An O atom (bonded to 2 Ga and 1 Zn; 3.48 Å from the defect) at interstitial H (charge +1; as a hydroxyl; nearest metals Zn at 2.5 Å, In at 2.6 Å, Ga at 2.6 Å, Zn at 2.6 Å and Zn at 2.8 Å) in reduced-density amorphous InGaZnO4 (ρ = 4.75 g cm⁻³) was studied in DFT (r2SCAN) (remark: not checked against measurements; a learned potential made the glass; includes a lasting rearrangement of the glass; without the cell's charged background, about 0.2 eV higher per unit of positive charge; with the core hole its sign may differ), where its initial-state O 1s binding-energy shift (relative to its element's mean in the defect-free film) equals 0.12 eV and its initial-state O 1s binding-energy shift (relative to the same atom without the defect) equals -0.14 eV.